Simulation summary

## GeSi2O6 (space group C222), -2.25% uniaxial strain along [001]
DFT (LDA) results
volume: 14.5 Å³/atom

## silica (SiO2) (space group Ima2), at 16 GPa
HSE06@PBE results
theoretical Eg: 7.58 eV
expt.: SiO2 (hexagonal, P3121) at ambient pressure: band gap 8.9 eV (direct)